Computed values

With ωB97M-V/SMD//B3LYP-D4 with 12 explicit outer waters, we obtain for aqueous [Cu(OH)(H2O)] (linear, singlet) an average combined charge of the outer solvating waters in the intrinsic atomic orbital scheme of -0.02 e.